First-principles data

tetragonal Zr2RuPtBi2 (I-42d), at T = 300 K by r²SCAN => a-axis lattice thermal conductivity of a single 100 nm grain 4.5 W/m·K, lattice thermal conductivity along the b axis within a single 100 nm grain 4.5 W/m·K, κL ∥ c (within one 100 nm grain) 4.1 W/m·K
orthorhombic CsLaCdTe3 (Cmcm), at T = 300 K by r2SCAN+rVV10 => a-axis lattice thermal conductivity of a single 100 nm grain 1.1 W/m·K, lattice thermal conductivity along the b axis within a single 100 nm grain 0.31 W/m·K, κL ∥ c (within one 100 nm grain) 0.73 W/m·K
rhombohedral LiSr3RuO6 (R-3c), at T = 300 K by r²SCAN => a-axis lattice thermal conductivity of a single 100 nm grain 2.4 W/m·K, lattice thermal conductivity along the b axis within a single 100 nm grain 2.4 W/m·K, κL ∥ c (within one 100 nm grain) 2.7 W/m·K
monoclinic ordered CdSnAs0.5P1.5 (C2), at T = 300 K by r2SCAN+rVV10 => a-axis lattice thermal conductivity of a single 100 nm grain 4.1 W/m·K, lattice thermal conductivity along the b axis within a single 100 nm grain 4.0 W/m·K, κL ∥ c (within one 100 nm grain) 4.3 W/m·K
monoclinic CaTa2O3(PO4)2 (C2/c), at T = 600 K by r²SCAN => a-axis lattice thermal conductivity of a single 100 nm grain 2.0 W/m·K, lattice thermal conductivity along the b axis within a single 100 nm grain 1.4 W/m·K, κL ∥ c (within one 100 nm grain) 1.9 W/m·K
orthorhombic BiZnInS4 (Imma), at T = 300 K by r²SCAN => a-axis lattice thermal conductivity of a single 100 nm grain 1.7 W/m·K, lattice thermal conductivity along the b axis within a single 100 nm grain 1.5 W/m·K, κL ∥ c (within one 100 nm grain) 1.4 W/m·K
CaFeF5 (P21/c), at 300 K by r2SCAN+U => a-axis lattice thermal conductivity of a single 100 nm grain 1.5 W/m·K, lattice thermal conductivity along the b axis within a single 100 nm grain 1.7 W/m·K, κL ∥ c (within one 100 nm grain) 1.8 W/m·K
orthorhombic CuSnSbS4 (Imma), at T = 300 K by r²SCAN (remark: metallic, and in good metals electrons carry most of the heat; the lattice part leaves out scattering by electrons, so may be too high) => a-axis lattice thermal conductivity of a single 100 nm grain 1.5 W/m·K, lattice thermal conductivity along the b axis within a single 100 nm grain 1.4 W/m·K, κL ∥ c (within one 100 nm grain) 1.3 W/m·K